Simulation summary

crystal; space group; system; theory; remark; result
Cu2HgGeSSe3(0 1 0) slab; Cm; 4.0 Å thick layer; PBEsol; -; calculated electronic band gap 1.13 eV
CaCu4Al8; I4/mmm; -; r2SCAN; -; E_form -0.29 eV atom⁻¹
Hf4S5Se2Te; Cm; -; HSE06+D3(BJ); doubtful: the average over energy may be far from the value at the Fermi level itself, and can even change the other way; electronic density of states near the Fermi level (within about 0.4 eV) 0.053 states/eV per atom
Ca3AuAl3Ge2; P31m; Zn incorporated on the Al sublattice (ZnAl), sublattice concentration 1/9; r2SCAN; -; electronic density of states near the Fermi level (within about 0.4 eV) 0.158 states/eV per atom
Zr7TaHg8; Fmmm; close pair; r2SCAN; -; d_min(Ta–Ta) 2.904 Å
Mg2Cd2STe3; Pm; As incorporated on the S sublattice (AsS), sublattice concentration 1/4; HSE06; doubtful: it includes the strain energy of another functional's geometry; ΔE_sub 2.55 eV
CsPbAs; R3m; -; PBEsol; doubtful: it relaxed to a cell whose proportions differ from the given one's by over 8%; B0 22 GPa
RuSbP; Pmn21; (110) surface, 10.6 Å film; HSE06; doubtful: it includes the strain energy of another functional's geometry; surface energy γ 1.41 J m⁻²
YZn3N3; P63/mmc; Si substituting for N (6-fold site), 16.7% Si; WC; doubtful; "total spin magnetic moment of the cell 0.000 μB; maximum site-projected spin moment 0.000 μB"
B2 VRu; Pm-3m; Fe incorporated on the vanadium sublattice (Fe(V)), with 25% iron; LDA; -; "electronic density of states near the Fermi level (within about 0.4 eV) 1.317 states/eV per atom; spin polarisation of the electronic states near the Fermi level -20.35 %; total spin magnetic moment of the cell 2.203 μB; maximum site-projected spin moment 2.082 μB"
ZrS; P4/nmm; -; HSE06; -; electronic density of states near the Fermi level (within about 0.4 eV) 0.486 states/eV per atom
Al2MnWO8; Cmmm; -; r2SCAN+rVV10; -; maximum site-projected spin moment 2.582 μB
Cd2Zn2S3Se; Fmm2; neutral S interstitial, 32-atom cell, from the pure elements; MS-B86bl; doubtful: it includes the strain energy of another functional's geometry; E_form 1.73 eV
Ru2IrSi3; P4/mmm; -; PBEsol; -; calculated electronic band gap 0.00 eV
Y2PtSi3; P6/mmm; -; LDA; -; electronic density of states near the Fermi level (within about 0.4 eV) 0.341 states/eV per atom
TaW2S4Se2; Cm; neutral S vacancy (VS) (site 2 of 4), 27-atom cell, chemical potentials of the pure elements; HSE06+D3(BJ); doubtful: it includes the strain energy of another functional's geometry; E_form 4.00 eV
SnGe3SeTe3; Cm; Bi incorporated on the Ge sublattice (BiGe) (site 3 of 3), sublattice concentration 1/18; r2SCAN+SOC; doubtful: it includes the strain energy of another functional's geometry; ΔE_sub 0.26 eV
Ti3Al7(1 1 0) slab; C2/m; 15.0 Å thick layer; HSE06; -; calculated electronic band gap 0.00 eV
Hf3TiCr2Ir2; I4mm; -; MACE-MPA-0 (machine-learned potential); -; cell volume per atom 16.4 A^3/atom
η-Ti3N2; R-3m; -; PET-MAD-S 1.6 (machine-learned potential); -; "single-crystal elastic constant C44 83.42 GPa; Voigt-Reuss-Hill Poisson ratio ν_VRH 0.274; vL (polycrystal) 8.122 km s⁻¹; polycrystalline shear wave velocity 4.532 km s⁻¹; θD^el 671.0 K"
Sc3As2S(0 1 0) slab; Immm; 10.7 Å thick layer; HSE06; doubtful; electronic density of states near the Fermi level (within about 0.2 eV) 0.210 states/eV per atom
Sn3O4; Pbam; -; SevenNet-0 (machine-learned potential); doubtful: it relaxed to a cell whose proportions differ from the given one's by over 8%; E_form -1.43 eV atom⁻¹
TaSi2C3; Cmc21; -; vdW-DF3-opt1; -; electronic density of states near the Fermi level (within about 0.4 eV) 0.264 states/eV per atom
Bi6MoO12; R-3; S substituting for O (next to 2 Bi), 4.17% S; HSE06; -; "unit-cell parameter c 9.411 Å; average bond length at the dopant site (2 nearest neighbors) 2.633 Å; relative variation of the volume per atom 9.700 %"
Hf2Zr2Ta3NbSn4; C2; -; PET-OMat-S (machine-learned potential); -; "arithmetic mean of the Voigt and Reuss shear moduli 40.31 GPa; E_VRH 109.5 GPa; highest Γ-point phonon frequency of the simulation cell 228.3 cm-1; Voigt-Reuss-Hill Poisson ratio ν_VRH 0.358; vL (polycrystal) 4.117 km s⁻¹; polycrystalline shear wave velocity 1.936 km s⁻¹"
TiWCr2N2; P4mm; S substituting for N (next to 1 Cr, 1 Ti and 4 W), 1 in 8; HSE06; -; ΔE_sub 3.96 eV
YScFe2CGe2(0 1 0) slab; Cm; 5.8 Å thick layer; PBEsol; -; "electronic density of states near the Fermi level (within about 0.2 eV) 0.851 states/eV per atom; spin polarisation of the electronic states near the Fermi level -8.20 %; maximum site-projected spin moment 0.716 μB"
ReSTe; F-43m; -; HSE06; -; "calculated maximum bandgap in the neighbourhood of the Fermi energy 0.546 eV; calculated ε(lowest unoccupied) − ε(highest occupied) 0.546 eV"
V7Pt(1 0 0) slab; I4/mmm; 10.5 Å thick layer; r2SCAN; -; calculated electronic band gap 0.00 eV
Ti5Pd; Cmmm; W incorporated on the Ti sublattice (WTi) (site 2 of 3), sublattice concentration 1/20; PBEsol; -; electronic density of states near the Fermi level (within about 0.4 eV) 1.407 states/eV per atom
Hf4ZrCN4; I4mm; S incorporated on the N sublattice (SN) (site 1 of 4), sublattice concentration 1/20; HSE06; doubtful: it includes the strain energy of another functional's geometry; ΔE_sub 2.50 eV
Al2Ti2GeO9; C2/m; H incorporated on the O sublattice (HO) (site 3 of 7), sublattice concentration 1/18; HSE06; doubtful; "calculated maximum bandgap in the neighbourhood of the Fermi energy 2.146 eV; calculated ε(lowest unoccupied) − ε(highest occupied) 1.656 eV; total spin magnetic moment of the cell 1 μB; maximum site-projected spin moment 0.315 μB"